{"compound": "monoclinic SbOF", "space_group": "No. 4", "method": "HSE06+D3(BJ)", "calculated bandgap energy [eV]": 4.28}
{"compound": "orthorhombic In₄GaAsP₄", "space_group": "No. 44", "method": "r2SCAN+D3(BJ)", "calculated bandgap energy [eV]": 0.88}
{"compound": "tetragonal CrMoPd₈", "space_group": "No. 83", "system": "on the lattice of CrMoNi8", "method": "GGA-PBEsol", "calculated bandgap energy [eV]": 0.00}
{"compound": "rhombohedral LaRhNiZn", "space_group": "No. 160", "method": "HSE06", "calculated bandgap energy [eV]": 0.00}
{"compound": "tetragonal Sc₂ZnAl", "space_group": "No. 123", "method": "HSE06", "calculated bandgap energy [eV]": 0.00}
{"compound": "monoclinic CsRb₂InBr₃Cl", "space_group": "No. 6", "system": "+0.8% biaxial strain in the (001) plane", "method": "HSE06", "calculated bandgap energy [eV]": 4.11}
{"compound": "monoclinic Au₃Ag₂", "space_group": "No. 12", "system": "+1.2% biaxial strain in the (001) plane", "method": "r2SCAN+rVV10", "calculated bandgap energy [eV]": 0.00}
{"compound": "trigonal Pt₅Se₆Te₄", "space_group": "No. 156", "system": "at 1.5 GPa", "method": "HSE06+D3(BJ)", "calculated bandgap energy [eV]": 0.00}
{"compound": "trigonal Zr₂SSeTe₂", "space_group": "No. 156", "system": "+1% uniaxial strain along [11-20]", "method": "rVV10", "calculated bandgap energy [eV]": 0.00}
{"compound": "monoclinic Pb₇Sn₃", "space_group": "No. 12", "system": "on the lattice of In7Sn3", "method": "GGA-PBEsol", "calculated bandgap energy [eV]": 0.00}
{"compound": "monoclinic Cs₂KRbAu₂P₂", "space_group": "No. 6", "method": "HSE06", "calculated bandgap energy [eV]": 1.38}
{"compound": "monoclinic NiAu₂F₈", "space_group": "No. 12", "method": "rVV10", "calculated bandgap energy [eV]": 0.93}